Computed values

GGA-PBEsol gives Mo5Ag3 [C2/m] a density of states within about 0.2 eV of the Fermi level of 0.838 states/eV per atom.